Calculated properties

| Formula | Space group | Case | Theory | Remark | Result |
|---|---|---|---|---|---|
| Zr2TiC3 | I4/mmm | W substituting for Ti, 1 in 5 | DFT-PBEsol | - | substitution energy 1.1 eV |
| Y₆In₂N | No. 225 | - | DFT-r2SCAN | - | lattice constant a 9.715 Å; density 5.629 g/cm³; mean distance to the nearest neighbour 2.605 Å; shortest distance between two atoms 2.368 Å |
| CaSb₂F₁₂ | - | freestanding sheet | HISS | - | ionization energy 13.5 eV |
| CaYAgIn | No. 216 | Ge_In defect, 1 in 8 | DFT-PBEsol | - | substitution energy -0.7 eV |
| NaAlP₂Se₆ | - | As_P defect in a sheet, 25% As | rev-vdW-DF2 | - | electron affinity 4.3 eV |
| Sc2BiS | R-3m | (11-20) surface, 7.6 Å film | DFT-PBEsol | - | work function 3.9 eV |
| AuAg₂Sn | No. 123 | neutral Au_Ag defect, 32-atom cell | DFT-r2SCAN | - | mean outward shift of the defect site's first shell of neighbours 0.006 Å; largest shift of a host atom 0.033 Å |
| Bi₂S₂Se | No. 166 | - | HSE06+D3 | - | lattice constant a 4.054 Å; lattice constant c 28.85 Å; density 6.806 g/cm³; mean distance to the nearest neighbour 2.787 Å; mean spacing of the layers 9.618 Å |
| Ag₈CuIn₅ | No. 156 | Pt_Ag defect (site 2 of 8), 12.5% Pt | DFT-r2SCAN | - | lattice constant a 3.070 Å; lattice constant c 33.13 Å; mean distance from the doped site to its 12 nearest neighbours 2.939 Å; change in volume per atom -1.571 % |
| ordered Ba₀.₅Ca₀.₅RuO₃ | No. 31 | - | DFT-PBEsol | - | volume 12 Å³ per atom |
| RhNiAl₂ (110) surface | No. 225 | 4.1 Å film | HSE03+SOC | - | theoretical band gap 0.0 eV |
| H4MnO2Cl2 | C2/m | S substituting for Cl, 1 in 8 | DFT-r2SCAN | not the ground state | theoretical widest gap near the Fermi level 1.444 eV; theoretical gap between filled and empty levels 0.281 eV |